First-principles data

We ran r2SCAN on the Σ19 (331)[1-10] symmetric tilt grain boundary in fcc Ir (pulled along its normal at 0 K with the lateral lattice held, 28-site bicrystal 2.7 Å across at its narrowest with boundaries 13 Å apart, 450 eV cutoff, strain counted from the clean bicrystal's length) and found that its distance between the Ir-Ir neighbours that the load stretches most (at the highest stress) is 3.38 Å, its radius of the largest void, to the nearest nucleus (at the highest stress) is 2.2 Å and its largest lateral slip between neighbouring atoms (at the highest stress) is 0.4 Å.